{"compound": "amorphous InGaZnO4", "system": "O atom (neighbours In at 2.08 Å (which has 5 O), In at 2.11 Å (5 O), In at 2.14 Å (6 O)), no defects, quench #4, broadening = 1 eV, energy calibrated to expt. ZnO peak", "method": "r2SCAN with half a core hole", "remark": "not checked against measurements; a learned potential made the glass", "O K-edge absorption cross section at the 1st of 2 peaks [Mb]": 0.88, "peak absorption cross section at the oxygen K edge (2nd peak out of 2) [Mb]": 0.95}
{"compound": "amorphous InGaZnO_x (In/Ga/Zn molar ratio 3/1/1)", "system": "O atom (neighbours Ga at 1.95 Å (which has 4 O), In at 2.15 Å (5 O), In at 2.18 Å (5 O), In at 2.25 Å (6 O)), no defects, quench #4, broadening = 1 eV, energy calibrated to expt. ZnO peak", "method": "LAK with a full core hole on r2SCAN geometries", "remark": "not checked against measurements; a learned potential made the glass", "O K-edge absorption cross section at the 1st of 3 peaks [Mb]": 1.21, "peak absorption cross section at the oxygen K edge (2nd peak out of 3) [Mb]": 0.68, "O K-edge XANES intensity at the top of peak 3 of 3 (as a cross section) [Mb]": 0.65}
{"compound": "amorphous indium gallium oxide with an atomic In:Ga ratio of 3:1", "system": "O atom (neighbours In at 2.14 Å (which has 6 O), In at 2.19 Å (6 O), In at 2.19 Å (6 O), In at 2.35 Å (6 O)), no defects, quench #4, broadening = 1 eV, energy calibrated to expt. ZnO peak", "method": "r2SCAN with half a core hole", "remark": "not checked against measurements; a learned potential made the glass", "O K-edge absorption cross section at the 1st of 3 peaks [Mb]": 1.04, "peak absorption cross section at the oxygen K edge (2nd peak out of 3) [Mb]": 0.83, "O K-edge XANES intensity at the top of peak 3 of 3 (as a cross section) [Mb]": 1.06}